Simulation summary

(010) Cu$_{2}$GeSe$_{3}$ surface [Cc], 11.8 Å thick film by DFT-LDA → conduction band minimum below the vacuum level 4.81 eV
lithium aluminum oxide LiAlO$_{2}$ [P4$_{1}$2$_{1}$2], (001) face, 11.0 Å thick film by DFT-LDA → conduction band minimum below the vacuum level 2.82 eV
cadmium mercury zinc sulfide CdHgZnS$_{3}$ [P3m1], (11$\bar{2}$0) face, 4.1 Å thick film by DFT-LDA → conduction band minimum below the vacuum level 4.20 eV
MnS2 [P-1], sheet, 1 layer by DFT-LDA → conduction band minimum below the vacuum level 5.18 eV
SnSSe [C2/m], nanosheet, thickness 1 layer by DFT (r2SCAN) → conduction band minimum below the vacuum level 5.31 eV
CdSnP2 [P3m1], (11-20) surface, 6.2 Å film by DFT (PBEsol) → conduction band minimum below the vacuum level 5.14 eV [expt.: CdSnP2 (chalcopyrite, I-42d): electron affinity 4.41 eV]
Sc$_{3}$BiSe$_{2}$Te$_{4}$, nanosheet by hybrid DFT (HSE06) (remark: doubtful) → conduction band minimum below the vacuum level 4.75 eV
HfTiO4 [P21], (100) surface, 14.6 Å film by DFT (PBEsol) → conduction band minimum below the vacuum level 5.00 eV